With DFT (r2SCAN), we obtain for Ni-site Pt (Pt(Ni)) (site 2 of 2) in Ni4RuSi10 (#12) (substituted fraction x = 1/12) a DOS within ~0.4 eV of EF of 0.233 states/eV per atom. Calculations on the (110) AuCu surface (#221) (d_slab = 10.8 Å) with DFT (r2SCAN) yield an average nearest-neighbor distance of 2.640 Å, a slab thickness d between the centres of the outermost atoms of 8.680 Å and a minimum interatomic distance of 2.637 Å. With PET-OMat-S (machine-learned potential), we obtain for the (100) CoMoNi2 surface (#139) (d_slab = 8.7 Å) an E_surf of 2.72 J/m^2. With r2SCAN+rVV10, we obtain for InTi8 (#139) a DOS within ~0.2 eV of EF of 1.054 states/eV per atom. With DFT (r2SCAN), we obtain for the (100) Au2InZn2 surface (#127) (d_slab = 3.9 Å) an E_surf of 0.88 J/m^2. With vdW-DF3-opt2, we obtain for the (110) surface of TaNi5 (C2/m) (12.8 Å film) a DOS within ~0.2 eV of EF of 0.869 states/eV per atom. With EAM (force field), we obtain for W4Pt5Cu (P4/mmm) a frequency of the lowest Γ-point optical mode (negative values denote imaginary frequencies) of 25.48 cm-1. With HISS, we obtain for Cd5ZnSTe5 (Pmm2) a theoretical largest gap near EF of 1.810 eV and a theoretical gap between the highest occupied and lowest unoccupied levels of 1.810 eV. Calculations on the (001) Mo8TaW2 surface (#12) (d_slab = 11.9 Å) with hybrid DFT (HSE06) yield a theoretical band-gap energy of 0.00 eV. With DFT (r2SCAN), we obtain for Tl-site Hg (Hg(Tl)) (6-fold site) in Cl9Nb2S4Tl5 (#71) (substituted fraction x = 1/10) a substitution energy of 2.00 eV. With hybrid DFT (HSE06), we obtain for the (11-20) KO2Sc surface (#194) (d_slab = 4.8 Å) a theoretical band-gap energy of 3.21 eV. Calculations on AsGa3InSb3 (#160) with SOGGA (remark: doubtful: it includes the strain energy of another functional's geometry) yield a formation energy per atom of -0.07 eV per atom. With hybrid DFT (HSE06), we obtain for Si-site Ge (Ge(Si)) (6-fold site) in SiTaTi (#157) (substituted fraction x = 1/9) a substitution energy of 0.47 eV. Calculations on NbMoTi2O8 (C222) with DFT (PBEsol) yield a theoretical band-gap energy of 0.00 eV. Calculations on a neutral Hf-on-In antisite in Hf3Zr3In (P63/m) (28-atom cell, from the pure elements) with MS-PBEl (remark: doubtful: it includes the strain energy of another functional's geometry) yield a formation energy E_f of 0.54 eV. With hybrid DFT (HSE06), we obtain for a neutral Se vacancy (site 8 of 8) in TaWMo2Se8 (Cm) (24-atom cell) a DOS within ~0.4 eV of EF of 0.122 states/eV per atom. Calculations on neutral F in an interstitial position (F(i)) in Pt3Se8Sn (#12) (24-atom host supercell) with r2SCAN+rVV10 yield a theoretical largest gap near EF of 0.291 eV and a theoretical gap between the highest occupied and lowest unoccupied levels of 0.000 eV. With DFT (PBEsol), we obtain for Ge-site Sb (Sb(Ge)) (site 6 of 8) in Ge8S3SeTe4 (#8) (dopant: Sb, 4.17%) a cell parameter a of 17.75 Å, a lattice parameter b of 4.008 Å and a c-axis lattice parameter of 12.96 Å. Calculations on the (110) surface of YbB6 (Pm-3m) (11.6 Å film) with PET-OMat-S (machine-learned potential) yield an E_surf of 2.34 J/m^2. With N12-SX, we obtain for Cu-site Ni (Ni(Cu)) in stannite CdCu2GeTe4 (substituted fraction x = 1/8) (remark: doubtful) a total magnetic moment per cell of 0.999 μB. With DFT (r2SCAN), we obtain for Al5Ta4 (#139) a DOS within ~0.4 eV of EF of 0.382 states/eV per atom. Calculations on a neutral Ga-on-As antisite in CuPt-ordered Ga2PAs (R3m) (28-atom cell) with DFT (r2SCAN) yield an average outward breathing displacement of the defect's nearest neighbours of -0.012 Å and a largest displacement of a host atom of 0.075 Å. With DFT (r2SCAN), we obtain for the (101) surface of Sc3RhCo2 (P4/mmm) (5.9 Å film) a largest local spin magnetic moment μ_spin of 1.732 μB. Calculations on a neutral Fe vacancy (V(Fe)) (site 4 of 5) in Co5Fe5NiPt (#44) (24-atom host supercell) with DFT (r2SCAN) yield an average outward breathing displacement of the defect's nearest neighbours of -0.014 Å and a largest displacement of a host atom of 0.084 Å.